Calculated properties

We ran PBE+D3(BJ) on a 2D slab of WMo2SnTe8 (+1.5% in-plane uniaxial strain perpendicular to the shortest lattice vector) and found that its DOS within ~0.2 eV of EF is 0.499 states/eV per atom, its strain energy is 1.445 meV per atom and its uniaxial stress (tension positive) is 1.815 N/m. We ran DFT (PBEsol) on Mn3CdZn2 (Cmmm) and found that its DOS within ~0.2 eV of EF is 0.842 states/eV per atom, its spin polarization near EF is -51.48 % and its largest local magnetic moment (spin contribution) is 2.993 Bohr magnetons. We ran DFT (PBE) on TaSiC2 (P63mc) and found that its formation enthalpy is 0.07 eV/atom. We ran MACE-MPA-0 (machine-learned potential) on FePdPt2 (Pmmm) and found that its incompressibility is 219 GPa. We ran DFT (PBEsol) on Ta2CS (Amm2) (+1.6% biaxial strain in the (001) plane) and found that its strain energy is 4.498 meV per atom and its average in-plane stress (tensile positive) is 3.236 GPa. We ran PET-OMat-S (machine-learned potential) on ordered Sn1.5Si1.5C (P3m1) and found that its softest optical mode frequency at q = 0 (negative if unstable) is -28.51 cm⁻¹. We ran DFT (PBEsol) on La5Pb3Br (P63/mcm) and found that its elastic tensor component C33 is 72.90 GPa, its elastic tensor component C44 is 30.49 GPa, its Poisson's ratio (Hill) is 0.260, its isotropic aggregate VP is 3.398 km/s, its vt (polycrystal) is 1.934 km/s and its elastic-constant Debye temperature TD is 203.9 K. When ordered Cd0.25Hg0.25Zn0.5Se (P3m1) ((11-20) biaxial strain, ε = +2%) is calculated with MACE-MPA-0 (machine-learned potential), the strain energy is 5.368 meV per atom and the average in-plane stress (tensile positive) is 1.595 GPa. When AlSnTe2 (P4/mmm) (on the lattice of InSnTe2) is calculated with DFT-LDA, the DOS within ~0.2 eV of EF is 0.448 states/eV per atom and the mean magnitude of the group velocity on the Fermi surface is 5.527 10⁵ m/s. We ran rev-vdW-DF2 on InAgO (Pma2) (+1.6% strain along [010], no Poisson relaxation) and found that its DOS within ~0.4 eV of EF is 0.149 states/eV per atom, its strain energy is 0.567 meV per atom and its σ (uniaxial, tension positive) is 0.819 GPa. We ran DFT-LDA on MnFe5Se6 (P-3m1) (+2.4% biaxial strain in (0001), no Poisson relaxation) (remark: doubtful) and found that its strain energy is 14.24 meV per atom. When Al3B5As8 (Cm) ((010) biaxial strain, ε = -1%) is calculated with DFT-LDA, the cell volume per atom is 16.7 A^3/atom. We ran PET-OMAD-S (machine-learned potential) on Sc4RuZnGa2 (R-3m) (-0.75% strain applied along the [0001] axis) and found that its strain energy is 0.571 meV per atom and its σ (uniaxial, tension positive) is -1.387 GPa. When HfTaC2 (P2/m) is calculated with PBE+rVV10L, the DOS within ~0.4 eV of EF is 0.258 states/eV per atom. When YCrSeO6 (P-31c) is calculated with PBE+U, the largest local magnetic moment (spin contribution) is 2.890 Bohr magnetons. We ran r2SCAN meta-GGA on Cd5Zn2S7 (R3m) (remark: doubtful: it includes the strain energy of another functional's geometry) and found that its formation enthalpy is -0.82 eV/atom. We ran DFT (PBEsol) on In3SbSe3Te3 (Cm) and found that its formation enthalpy is -0.31 eV/atom. We ran DFT (PBEsol) on ordered Sn0.5Si0.5O2 (Cmmm) (lattice parameters set to SnGeO4 values) and found that its computed Eg (direct) is 1.082 eV. We ran SCAN on ordered Ta0.5Nb0.5N (Pmm2) and found that its DOS within ~0.2 eV of EF is 0.048 states/eV per atom. When a sheet of AuCuO4Br2 is calculated with DFT (PBE), the E_vac − E_CBM is 5.80 eV. We ran DFT (PBEsol) on HfTaMoSi6 (P2) (+3.6% biaxial strain in the (100) plane) and found that its length of lattice vector a is 4.733 angstrom, its unit-cell parameter b is 6.803 angstrom, its unit cell dimension c is 4.946 angstrom, its density ρ is 7.558 g/cm³, its avg. NN distance rNN is 2.626 angstrom and its shortest center-to-vertex distance in the Hf coordination polyhedron is 2.707 angstrom. When baddeleyite-type TiO2 (P21/c) (+2% biaxial strain in the (100) plane) is calculated with WC (remark: doubtful: it includes the strain energy of another functional's geometry), the strain energy is 8.498 meV per atom. When tetragonal pentatantalum trisilicide is calculated with r2SCAN+rVV10 (remark: doubtful: it includes the strain energy of another functional's geometry), the formation enthalpy is -0.67 eV/atom. In experiments on it, the formation enthalpy is -335 kJ/mol (298 K). When a 2D slab of ordered WS1.5Se0.5 is calculated with PBEsol+SOC (remark: doubtful), the E_vac − E_CBM is 3.61 eV.